Calculated properties

When ZrSb (P6₃/mmc) is calculated with derived from the RPA on formation and cohesion (on PBEsol's orbitals), the energy of formation of the compound per atom of antimony at the RPA level is -1.55 eV.